First-principles data

low-density a-InGaZnO$_{4}$ (ρ = 5.53 g/cm³), Zn atom (bonded to 3 O; to 4 O without the defect; 2.58 Å from the defect) at an O vacancy holding two H (charge 0; as two H on metals; the missing O was bonded to 1 In, 1 Ga and 1 Zn; nearest metals Zn at 2.6 Å, In at 2.6 Å, Ga at 2.7 Å, Zn at 2.9 Å and Zn at 3.2 Å) by HSE06 on r²SCAN geometries (remark: such values missed their lab check; a learned potential made the glass) -> quadrupole coupling C_Q of ⁶⁷Zn 47.3 MHz
amorphous indium zinc oxide with an atomic In:Zn ratio of 1:1, Zn atom (bonded to 5 O; 3.69 Å from the defect) at an O vacancy holding one H (charge -1; as H on metal; the missing O was bonded to 1 In and 3 Zn; nearest metals Zn at 1.8 Å, Zn at 2.1 Å, In at 2.2 Å, Zn at 2.4 Å and Zn at 3.3 Å) by HSE06 on r²SCAN geometries (remark: such values missed their lab check; a learned potential made the glass; it may ionize in a larger cell; metals trap two of the electrons, and in HSE06 such forms are almost never as stable as charge +1) -> quadrupole coupling C_Q of ⁶⁷Zn -17.0 MHz